We ran DFT (r2SCAN) on Ra2CeAg5S6 (C2/m) and found that its dNN(Ag–S) is 2.40 angstrom, its dNN(Ce–S) is 2.87 angstrom and its dNN(Ra–S) is 3.27 angstrom.

We ran DFT (r2SCAN) on GaZn5Ir6 (Immm) and found that its bandwidth of hyperbolic dispersion is 0.00 eV and its average interband dielectric loss factor ε″ over the 800–2500 nm band is 12.

When ScZrRhAu (P4mm) is calculated with DFT (r2SCAN), the total magnetic moment per atom is 0.00 μB/atom.

We ran DFT (r2SCAN) on Ga2PtLaSi (I4mm) and found that its shear elastic modulus is 50.7 GPa, its elastic modulus (E) is 130 GPa, its Poisson's coefficient ν is 0.29, its density ρ is 8.54 g/cm³, its bulk modulus of elasticity is 101 GPa and its universal anisotropic index is 0.14.

We ran DFT (r2SCAN) on OsLaBa2O6 (Fm-3m) and found that its E(VB) − E(VB−1) in the spin channel of the valence-band maximum is 0.33 eV.

We ran DFT (r2SCAN) on KO2 (Immm) and found that its shortest O–O distance is 1.33 angstrom and its dNN(K–O) is 2.69 angstrom.

When AgLaTe2 (P2_1/c) is calculated with r²SCAN+rVV10, the stiffness matrix element C46 is 0.2 GPa.

When AlZn8 (I4/mmm) is calculated with DFT (r2SCAN), the Im ε_inter at ħω = 3 eV is 12 and the Im ε_inter at ħω = 5 eV is 1.6.

We ran DFT (r2SCAN) on Ga11InAg (C2/m) and found that its N(EF) is 0.37 per eV per atom.

When InRuLa2C (P4/mmm) is calculated with DFT (r2SCAN), the ħω_p (intraband, unscreened) is 3.95 eV, the minimum Drude plasma frequency over polarization directions is 3.72 eV, the lowest plasmon energy ħω_pl is 12.10 eV, the plasmonic figure of merit −ε′/ε″ at 633 nm is 0.30, the percentage of solar radiation absorbed by an opaque slab is 42 % and the luminous transmittance of a 10 nm thick film is 29 %.

When AlMnZr (Imma) is calculated with DFT (r2SCAN), the Zr 4d PDOS per atom integrated over occupied states is 3.1, the Zr 4d-band center vs. EF (occupied states) is -1.71 eV, the Mn 3d PDOS per atom integrated over occupied states is 5.6, the Mn 3d-band center vs. EF (occupied states) is -2.66 eV, the Al 3p PDOS per atom integrated over occupied states is 2.6 and the Al 3p-band center vs. EF (occupied states) is -2.89 eV.

We ran hybrid DFT (HSE06) on TmHo2TbN4 (P2/m) (remark: 4f levels left out) and found that its computed VBM–CBM gap is 0.89 eV.

When CeTl2O2F2 (I4/mmm) is calculated with DFT (r2SCAN), the volume per atom is 19.7 Å³ per atom.

We ran r²SCAN+rVV10 on C26H24CoF2N8O10 (P-1) and found that its Co 3d PDOS per atom integrated over occupied states is 7.2, its occupied Co 3d band center relative to the valence band maximum is -1.77 eV, its C 2p PDOS per atom integrated over occupied states is 2.4, its occupied C 2p band center relative to the valence band maximum is -6.39 eV, its O 2p PDOS per atom integrated over occupied states is 4.8 and its occupied O 2p band center relative to the valence band maximum is -4.91 eV.

We ran DFT (r2SCAN) on ZnPd6Ba2Ge (C2/m) and found that its shear elastic modulus is 27.9 GPa, its elastic modulus (E) is 74.7 GPa, its Poisson's coefficient ν is 0.34, its density ρ is 8.04 g/cm³, its bulk modulus of elasticity is 75.4 GPa and its universal anisotropic index is 0.43.

We ran r²SCAN+U on V4CoNiO12 (P1) and found that its Ni local moment is 1.70 μB and its Co local moment is 2.59 μB.